## IrRhPd2 [C2/m]
LDA results
DOS within ~0.2 eV of EF: 1.444 states/eV per atom
average electron speed at the Fermi level: 3.455 10⁵ m/s

## HfTiGe2 [R-3m]
PET-OMat-S (machine-learned potential) results
Hill-averaged shear modulus GH: 33.50 GPa
VRH Young's modulus: 90.92 GPa
elastic stiffness coefficient c11: 155.1 GPa
elastic stiffness coefficient c12: 70.50 GPa
elastic stiffness coefficient c13: 95.66 GPa
elastic stiffness coefficient c33: 121.1 GPa

## O6Pb2TiZr [#99]
r2SCANh results
computed Eg^dir: 3.989 eV

## AlBN2 [#25]
r2SCAN+D3(BJ) results
unit-cell edge length a: 2.751 Å
b: 6.811 Å
unit-cell parameter c: 9.928 Å
calculated density: 2.350 g/cm^3
⟨dNN⟩: 1.543 Å

## MoSe2, nanosheet
HSE03 results
electron affinity: 3.71 eV

## ordered MoS1.5Se0.5, nanosheet
PBE results
⟨dNN⟩: 2.432 Å
separation of the outermost nuclei along the surface normal: 3.283 Å
unit-cell edge length a: 3.217 Å
b: 5.566 Å
mean distance d_avg of the 6 nearest atoms from the Mo site: 2.445 Å

## Y2Si2O7 [P21/m], +2% uniaxial strain along [100], other dimensions held
HSE06@PBE results
computed Eg^dir: 7.092 eV

## NbS4Sn [#187]
LDA results
formation energy per atom: -0.72 eV per atom

## Si2Sn [#225]
PW91 results
mean atomic volume: 23.7 Å^3/atom

## Te [#221], +1% biaxial strain in the (001) plane
LDA results
computed E_gap: 0.00 eV
expt.: unstrained Te (P3121): band gap 0.33 eV

## GePbS2Se2, nanosheet, +0.8% biaxial strain in its plane
PET-MAD-S 1.6 (machine-learned potential) results
strain energy: 1.348 meV/atom
mean in-plane stress (σxx + σyy)/2 (negative in compression): 0.671 N/m

## AlC2Ta3 MAX phase, -1% biaxial strain in the (0001) plane
r²SCAN results
DOS within ~0.4 eV of EF: 0.158 states/eV per atom